Calculated properties

triclinic Cu$_2$Se$_2$SnTe$_2$Zn (P1, no. 1) by r2SCAN+rVV10 => magnetic moment per atom 0.00 μB/atom